Calculated properties

When Na2AgPaSe4 in P2/m, No. 10 is calculated with r2SCAN+rVV10, the heat of formation is -1.23 eV atom⁻¹.
When MgMn2S4 in P2/m is calculated with r2SCAN meta-GGA, the heat of formation is -1.06 eV atom⁻¹.
When Ag5CuBr12 in P-1, No. 2 is calculated with r2SCAN+U+rVV10, the heat of formation is -0.32 eV atom⁻¹.
When SrNi2Ti2O7 in Fmm2 is calculated with r2SCAN+U, the heat of formation is -2.64 eV atom⁻¹.
We ran r2SCAN+rVV10 on ordered ZnBr1.5Cl0.5 in Pmm2, No. 25 and found that its heat of formation is -1.11 eV atom⁻¹.
When Na3Cr2NpSe6 in C2/m, No. 12 is calculated with r2SCAN meta-GGA, the heat of formation is -1.30 eV atom⁻¹.
We ran r2SCAN meta-GGA on SnP3O9 in P-6c2, No. 188 and found that its heat of formation is -2.08 eV atom⁻¹.
We ran r2SCAN meta-GGA on SrCeSiO5 in C2/c, No. 15 and found that its heat of formation is -3.34 eV atom⁻¹.